- Li2MgSi (space group R-3m): DFT (r2SCAN) ΔH<sub>f</sub> -0.15 eV atom⁻¹
- AlHSe (space group #156): r²SCAN+rVV10 ΔH<sub>f</sub> -0.53 eV atom⁻¹
- Li-Sr-In compound LiSrIn (space group #62): DFT-PBE ΔH<sub>f</sub> -0.32 eV atom⁻¹
- barium protactinium phosphide BaPaP<sub>2</sub> (space group #166): DFT (r2SCAN) ΔH<sub>f</sub> -1.38 eV atom⁻¹